At the DFT-PBEsol level, the (11-20) surface of Ga3AlP3As (space group R3m) (7.8 Å film) shows a surface energy of 0.82 J/m2.
At the DFT-PBEsol level, N3Ti2Zr(001) surface (space group Immm) (film thickness 4.6 Å) shows a surface energy of 3.20 J/m2.
At the DFT-PBEsol level, monoclinic cupric fluoride(010) surface (film thickness 4.6 Å) shows a surface energy of 0.54 J/m2.
According to SCAN, AsBeLi(100) surface (space group P4/nmm) (film thickness 9.4 Å) (remark: doubtful: it includes the strain energy of another functional's geometry) has a surface energy of 0.68 J/m2.
According to DFT-PBE, Ga4Ni3(001) surface (space group C2/m) (film thickness 4.6 Å) has a surface energy of 1.00 J/m2.
At the PET-OMat-S (machine-learned potential) level, the (110) surface of chalcopyrite ZnGeP2 (space group I-42d) (5.8 Å film) shows a surface energy of 0.76 J/m2.
At the MEAM (force field) level, chromium metal(001) surface (space group Im-3m) (film thickness 4.2 Å) shows a surface energy of 2.39 J/m2. In experiments on Cr (bcc, Im-3m), the mean surface energy is 2.2 J/m².
According to PET-MAD-S 1.6 (machine-learned potential), the (001) surface of AgCuSn (space group I4/mmm) (18.9 Å film) has a surface energy of 0.56 J/m2.